First-principles data

Task: estimate the PBEsol on HSE06 geometries result for the B-B pair (B_N–B_N) in h-BN (space group P6_3/mmc) (at the measured lattice, charge -1, spin 1/2, about Cs symmetry, nucleus: B with 3 N at 1.45 to 1.47 Å, 3.1 Å from the atom with the most spin, mean of 2 alike).
Answer: isotropic ¹¹B hyperfine coupling a 0.70 MHz, axial ¹¹B hyperfine coupling b (A∥ = a + 2b) 1.10 MHz, quadrupole coupling eQVzz/h of ¹¹B 3.35 MHz and net spin on the atom (in its Voronoi cell) 0.016 electrons

Task: estimate the GGA-PBEsol result for chromium segregated at the Mo(001)∥TiN(001) coincidence interface (1 solute per 0.79 nm², 8:9 surface unit cell match, twist angle 45°, TiN strain -0.7% and -0.7%) (remark: the same calculation in r2SCAN missed its lab check; an idealized interface, with no sites tried inside the TiN).
Answer: Rice-Wang change in the work of separation per solute atom (negative if embrittling) (solute on the TiN fracture surface) 3.84 eV

Q: What does GGA-PBEsol give for the band of the O-H stretch of hydrogen-bonded OH bonded to Si (one mode per cell) at the reacting site after the step B-O-H* + HfCl4 → B-O-HfCl3* + HCl (earlier: BCl3 binds at O-H and loses Cl as HCl, then H2O replaces the grafted group's Cl with OH, releasing HCl (twice)) on hydroxylated (101) face of α-cristobalite SiO2 with 4.9 OH nm⁻² present as single silanols (cell area 1.6 nm²) (remark: not checked against measurements; the product may have lower forms)?
A: The infrared intensity (per cell, field normal to the surface) is 280 km/mol.

Task: estimate the r2SCAN with a full core hole result for an O atom (neighbours Zn at 1.93 Å (which has 4 O), Zn at 2.01 Å (5 O), Zn at 2.10 Å (4 O), In at 2.14 Å (5 O); 2.03 Å from the defect) at an O vacancy (charge +2; the missing O was bonded to 2 In and 2 Zn; nearest metals In at 2.4 Å, In at 2.4 Å, Zn at 2.5 Å, Zn at 2.5 Å and Zn at 2.8 Å) in amorphous In-Zn oxide (In:Zn = 1:2) (remark: such values missed their lab check; a learned potential made the glass; includes a lasting rearrangement of the glass).
Answer: shift of the onset of the O K-edge absorption (relative to the same atom without the defect) 0.21 eV and shift of the centroid of the O K-edge absorption (relative to the same atom without the defect) -0.51 eV

Task: estimate the r2SCAN on r2SCAN+rVV10 geometries result for a freestanding HfO2 membrane with (110) faces and 2 cation layers, derived from the tetragonal P42/nmc polymorph (indices referred to a 3.6 × 3.6 × 5.2 Å cell, in-plane lattice parameters optimized, as-cut areas used, clean surfaces) (remark: not checked against measurements; the film left that phase as it relaxed, and what it became depends on the search).
Answer: excess energy per surface area (mean of both faces, relative to the crystal) 0.741 J/m², energy relative to the bulk monoclinic (P21/c) phase 749.0 meV per cation and magnitude of the difference between its faces' vacuum levels 0.00 eV

Q: What does r2SCAN+rVV10 give for ClF3 adsorbate on Si(110) with a complete Si–H termination layer (coverage 0.80 × 10¹⁴ cm⁻², molecular state) (remark: not checked against measurements; at best metastable, as a reacted form is lower in r2SCAN+rVV10)?
A: The adsorption energy (negative if bound) is -0.36 eV.

Q: What does PBEsol on r2SCAN+rVV10 geometries give for the short-circuited ZrN(111)/Pca2_1-Hf0.5Zr0.5O2(001)/ZrN(111) heterostructure with each electrode terminated by its N plane (film thickness 8 cation planes, ordered cation arrangement, misfit strain taken up by rock-salt ZrN, sharp interfaces, no domain walls, P measured from cubic fluorite) (remark: the same calculation in r2SCAN+rVV10 missed its lab check; the electrode is strained by up to 6.7%; an electrode reconstructed; includes any change in the interface's bonding)?
A: The change in the electron barrier on polarization switching (pointing away from the electrode minus toward it) is -0.47 eV.

Q: What does HSE give for N on O's site next to Ti on Zr's site in monoclinic ZrO2 (space group P21/c) (charge 0, spin 1/2, on the O site with 3 Zr at a mean 2.09 Å, about C1 symmetry, nucleus: Zr with 6 O at 2.05 to 2.25 Å and 1 N at 2.18 Å, 2.18 Å from the atom with the most spin) (remark: hardly checked against measurements for such a metal; this charge is never the stable one; the isotropic part lacks core polarization)?
A: The axial ⁹¹Zr hyperfine coupling b (A∥ = a + 2b) is -1.36 MHz.

Q: What does r2SCAN+rVV10 give for the reaction Si-O + H2S → Si-SH + H-O of one molecule with one Si-O bond in amorphous organosilicate dielectric (SiCOH) averaging 0.33 methyl groups per silicon atom (simulated as Si30C10O55H30) (one site chosen for a low-lying TS, d(Si–O) = 1.63 Å, ∠Si–O–Si = 126°, 4 O on the attacked Si, 2 Si on the leaving O) (remark: not checked against measurements; the glass is a bond-switching model)?
A: The energy of the molecule beside the bond before it reacts (relative to the free gas and the empty glass) is -0.44 eV.

Q: What does PBEsol on r2SCAN geometries give for dissolved Bi in W (space group Pm-3n) (remark: the same calculation in r2SCAN missed its lab check on differences between solutes)?
A: The equilibrium activation energy of diffusion by vacancies, from its most stable site is 5.82 eV.

Q: What does ωB97M-V/SMD//B3LYP-D4 with no outer waters give for the aqueous conversion of [RuO2(C4H4O6)(H2O)] (trigonal bipyramidal, triplet, ligand bound by 1 alcohol O and 1 carboxyl O, protonated at alcohol O and carboxyl O) to [RuO(C4H4O6)(OH)2] (square pyramidal, singlet, ligand bound by 2 alcohol O, protonated at carboxyl O ×2) (balanced by liquid water; ligand, in any protonation state: L-tartrate) (remark: not checked against measurements)?
A: The standard Gibbs energy change at 25 °C is -15.4 kJ/mol.

Q: What does GGA-PBEsol give for Ca-doped rock-salt BaO (4 Ca replacing Ba in 16 formula units) (single stress-free SQS cell, P1, axes apc ≤ bpc ≤ cpc) (remark: not checked against measurements; the cell is polar, so this may be a frozen ferroelectric's response; includes local shifts around the defects)?
A: The ionic polarization from formal charges is 16.8 μC/cm².